{"formula": "TaCp(NH)(CO) adsorbed on N-terminated ε-TaN(10-11)", "xc": "rev-vdW-DF2", "remark": "this method missed its lab check", "formation energy (reference states: Ta(s), CH4(g), H2O(g), NH3(g), H2(g)) [eV]": 2.58}
{"formula": "pseudomorphic Ir on Ta(110)", "case": "2 monolayers", "xc": "r²SCAN+rVV10", "Φ [eV]": 5.51, "shortest distance between the first layer and substrate Ta atoms [Å]": 2.63, "net Bader charge per atom of the first layer [e]": -0.50, "size of the outermost atomic layer's Hirshfeld spin moment, per atom [Bohr magnetons]": 0.66, "Ed − EF of the surface layer [eV]": -1.88}
{"formula": "gas-phase dissociation AlMePh → AlPh + CH3", "xc": "r²SCAN-D4//ωB97X-D3(BJ)", "remark": "not checked against measurements", "bond dissociation energy at 0 K [eV]": 2.02}
{"formula": "Ru(0001) with one fcc-bound H atom per top-layer Ru atom", "case": "F atom (in ClF; bonded to Cl) of reacted ClF3 (split into ClF2 (on Ru) and F (on Ru)), coverage 0.99 × 10¹⁴ cm⁻²", "xc": "r²SCAN ΔSCF on r²SCAN+rVV10 geometries", "remark": "not checked against measurements; other products may be lower", "F 1s binding energy plus the adsorbate-free surface's work function, minus the mean 1s binding energy of the inequivalent F atoms bonded to Cl in gaseous ClF3 [eV]": -4.94, "initial-state part of the F 1s shift (relative to F bonded to Cl in gaseous ClF3, the mean over its unlike such atoms, after adding the adsorbate-free surface's work function) [eV]": -1.47, "final-state (screening) part of the F 1s shift (relative to F bonded to Cl in gaseous ClF3, the mean over its unlike such atoms, after adding the adsorbate-free surface's work function) [eV]": -3.47}
{"formula": "monoclinic HfO2(001) slab supported on non-crystalline SiO2", "case": "O atom (bonded to 1 Si at 1.64 Å and 2 Hf at 2.15 to 2.19 Å; 2.4 Å from the defect's centre; 0.2 Å into the amorphous SiO2 from the interface) at an O vacancy (charge -1; spin moment 1 μB; 0.5 Å into the monoclinic HfO2 from the interface) in a stack", "xc": "r²SCAN ΔSCF on HSE06 geometries", "remark": "atoms' shifts narrowly missed their lab check; one small model of the interface; the mean of any spin-split line; includes this model's interface dipole", "shift in the oxygen 1s binding energy from its average in the interior of the monoclinic HfO2 in the structure without the defect [eV]": 0.44}
{"formula": "reaction Ni(CH2CHCH2)2(g) + SiH4(g) → Ni(CH2CHCH2)(SiH3)(g) + CH3CHCH2(g)", "xc": "transition-state theory with Eckart tunneling on ωB97M-V//ωB97X-D3(BJ)", "remark": "not checked against measurements", "log10(k∞/cm³ molecule⁻¹ s⁻¹) at 100 °C": -21.9, "log10(k∞/cm³ molecule⁻¹ s⁻¹) at 200 °C": -20.0, "log10(k∞/cm³ molecule⁻¹ s⁻¹) at 300 °C": -18.7, "log10(k∞/cm³ molecule⁻¹ s⁻¹) at 400 °C": -17.8}
{"formula": "titanium trialuminide", "sg": "I4/mmm", "case": "substrate-free layer, 0.64 nm thick, parallel to the (001) plane, D022 structure, 3 atomic layers, both faces Al-terminated, 300 K, current along [110]", "xc": "RPBE on rescaled r²SCAN geometries", "remark": "not checked against measurements", "ballistic conductance per width G/W at -0.2 eV relative to the Fermi level [G₀/nm]": 3.09, "ballistic conductance per width G/W at -0.1 eV relative to the Fermi level [G₀/nm]": 3.57, "ballistic conductance per width G/W at +0.1 eV relative to the Fermi level [G₀/nm]": 6.15, "ballistic conductance per width G/W at +0.2 eV relative to the Fermi level [G₀/nm]": 6.00}
{"formula": "the gas-phase ion-pair formation e⁻ + BMe2(NH3) → BMe2⁻ + NH3⁺ + e⁻", "xc": "B2GP-PLYP-D3(BJ)//ωB97X-D3(BJ)", "remark": "not checked against measurements", "thermochemical threshold at 0 K [eV]": 10.86}
{"formula": "the gas-phase dissociative ionization e⁻ + InMe(NMe3) → InMe + NMe3⁺ + 2 e⁻", "xc": "B2GP-PLYP-D3(BJ)//ωB97X-D3(BJ)", "remark": "not checked against measurements", "thermochemical threshold at 0 K [eV]": 8.22}
{"formula": "zinc blende boron arsenide", "case": "N interstitial defect (N_i), each chemical potential set to the energy per atom of the pure element", "xc": "rev-vdW-DF2 with HSE06 band edges", "remark": "a lower state may be missing; not checked against measurements", "midgap formation energy [eV]": 3.36, "energetically most favorable charge state, Fermi level halfway between VBM and CBM [e]": 0.00}
{"formula": "bare InP(110) with adsorbed AlMe2Cl", "case": "molecular adsorbate, areal density 0.68 nm⁻²", "xc": "RPA+rSE@PBEsol//r²SCAN+rVV10", "remark": "not checked against measurements; counts from the monomer, though the vapour can be largely dimers", "adsorption energy (negative if bound) [eV]": -1.78}
{"formula": "ferroelectric LiTaO3", "sg": "R3c", "case": "interstitial Ni", "xc": "DD-RSH-CAM", "d_min(Ni–O), q = +4 [Å]": 1.91, "d_min(Ni–O), q = +3 [Å]": 1.94, "d_min(Ni–O), q = +2 [Å]": 2.04, "d_min(Ni–O), q = 0 [Å]": 1.84}
{"formula": "gaseous RuF2(OH)", "case": "name: difluoro(hydroxo)ruthenium", "xc": "ωB97X-D3(BJ)", "Hirshfeld atomic charge of Ru [e]": 0.78, "partial charge per F atom (Hirshfeld) [e]": -0.31, "OH group charge (Hirshfeld) [e]": -0.16, "Hirshfeld atomic spin population of ruthenium": 2.50, "Hirshfeld Nα − Nβ for each F atom": 0.18, "Hirshfeld ρs(OH ligand)": 0.15}
{"formula": "substitutional F at the O site in a-InGaZnO with In:Ga:Zn = 1:4:1", "case": "in place of an O atom that had two Ga neighbors at 1.82 and 1.83 Å and one Zn neighbor at 2.02 Å", "xc": "DD-PBE0", "remark": "a learned potential made the glass; not checked against measurements; one site in one model", "O vacancy filling energy relative to ½F2 (q = 0 empty, q = +1 filled, EF at the CBM, negative if exothermic) [eV]": -3.25, "O vacancy filling energy relative to ½F2 (q = +2 empty, q = +1 filled, EF at the CBM, negative if exothermic) [eV]": -5.70}
{"formula": "amorphous In-Ga-Zn oxide (In:Ga:Zn = 4:2:3)", "case": "In atom (bonded to 5 O at 2.07 to 2.30 Å), defect-free, quenched sample 5", "xc": "r2SCAN meta-GGA", "remark": "such values missed their lab check, which had only other elements; a learned potential made the glass", "¹¹⁵In nuclear quadrupole coupling constant (C_Q) [MHz]": 306, "electric field gradient asymmetry parameter": 0.63}
{"formula": "electron attachment to an isolated Ir(CO)(PF3) molecule with dissociation into neutral Ir(CO) and the PF3⁻ anion", "xc": "ωB97M-V//ωB97X-D3(BJ)", "remark": "not checked against measurements", "thermochemical threshold at 0 K [eV]": 2.20}